First-principles data

| Crystal | Case | Functional | Calculated E_gap (thin slab, incl. surface states, before reaction) [eV] | Calculated thin-slab Eg including surface states after reaction and desorption of any gaseous byproduct [eV] |
|---|---|---|---|---|
| α-cristobalite SiO2(101) with a single-silanol density of 4.9 nm⁻² | reaction O-H* + Al2Me6 → O-Al2Me5* + CH4 (first ligand exchange), 1.63 nm² supercell | r²SCAN+rVV10 | 6.71 | 4.69 |